Simulation summary

[DFT-PBEsol] ordered Hf0.5Ti0.5N (P4/mmm, No. 123), (110) surface plane, film 8.8 angstroms in thickness: workfunction = 2.38 eV
[DFT-PBE] Ru, thin film exposing the (111) face, ~11 Å thick, outermost Ru replaced by Cu: workfunction = 4.73 eV
[DFT-PBE] C40 NbSi2 (P6_222, No. 180): volumetric mass density = 5.609 g/cm^3, mean distance to the closest neighbouring atom = 2.588 angstrom, length of lattice vector a = 4.810 angstrom, lattice constant c = 6.607 angstrom, mean bond length at the Nb site for 10-fold coordination = 2.715 angstrom; vs expt.: density 5.7 g/cm³ (X-ray), a = 4.795 Å (hexagonal)
[HSE03] Cu2O (Pn-3m), (111) surface, 7.3 Å film: calculated minimum direct band gap = 1.713 eV; vs expt.: bulk Cu2O (Pn-3m): band gap 2.0 eV (bulk)